Computed values

ScZr2NiAg2Al3 [Amm2] by DFT (r2SCAN) → volume-normalized absorption cross section of a small nanosphere in water (400–700 nm) 16 μm²/μm³, volume-normalized absorption cross section of a small nanosphere in water (700–1350 nm) 5.5 μm²/μm³
Ti4InC2Bi [P-6m2] by DFT (r2SCAN) → E_f -0.68 eV per atom
triclinic Cs3MnO3 [P-1, triclinic] by r2SCAN+U → shear modulus 12.3 GPa, elastic modulus (E) 32.5 GPa, Poisson's ratio ν 0.32, ρ_calc 5.02 g/cc, bulk modulus 27.3 GPa, universal anisotropy index (5G_V/GR + KV/KR − 6) 2.0
Nd(SH)2Cl [P21/m] by DFT (r2SCAN) → splitting of the top two valence bands 0.30 eV